Calculated properties

When B2 iron rhodium is calculated with r2SCAN meta-GGA (remark: without LO-TO splitting), the highest phonon wavenumber at q = 0 (without LO–TO splitting) is 204 cm⁻¹.

When tetragonal Al5P4Bi [I-4, No. 82] is calculated with revPBE+D3 (remark: without LO-TO splitting), the highest phonon wavenumber at q = 0 (without LO–TO splitting) is 433 cm⁻¹.